DFT results

We ran r2SCAN+rVV10 on TaTe2Cl6 in #2 and found that its calculated band gap is 1.0 eV. When InGaCr2O6 in #146 is calculated with HSE06, the calculated band gap is 4.1 eV. We ran GW (G0W0 from HSE06) on Bi2NiO6 in #136 and found that its calculated band gap is 0.7 eV. We ran HSE06 on CsAg2IBr2 in P21/m and found that its calculated band gap is 3.1 eV. We ran r2SCAN+rVV10 on FrAuI3 in I4/mmm and found that its calculated band gap is 0.6 eV. When TlCuMnTeSe2 in #11 is calculated with HSE06, the calculated band gap is 0.0 eV. When RbIn2UBr8 in #10 is calculated with HSE06, the calculated band gap is 0.2 eV. We ran HSE06 on BaPdCl6 in #15 and found that its calculated band gap is 2.3 eV. We ran HSE06 on RaCe2Mn2O7 in #139 and found that its calculated band gap is 0.0 eV. When La2GeO4Se in #57 is calculated with r2SCAN, the calculated band gap is 2.8 eV. We ran HSE06 on Te2SeO7 in Pmn21 and found that its calculated band gap is 4.5 eV. We ran HSE06 on TlGeON in Pca21 and found that its calculated band gap is 3.5 eV. When Yb2Zr4O11 in #8 is calculated with r2SCAN, the calculated band gap is 1.1 eV. When WMo3Se4S4 in P-6m2 is calculated with HSE06, the calculated band gap is 0.9 eV. We ran HSE06 on Nb3SI3Br3Cl in #156 and found that its calculated band gap is 1.5 eV. We ran HSE06 on Ag2Cu2F7 in #12 and found that its calculated band gap is 0.1 eV.